| Formula | Space group | Method | Result |
|---|---|---|---|
| InAuSb2 | Pmm2, No. 25 | r²SCAN | bulk modulus K 65 GPa |
| LiGeP | P3m1, No. 156 | LDA | hole eff. mass (directional harmonic avg.) 0.490 m_0; Hill shear modulus 26.09 GPa; Young's modulus (Voigt–Reuss–Hill average) 65.02 GPa; second-order elastic constant C11 123.2 GPa; second-order elastic constant C12 27.70 GPa |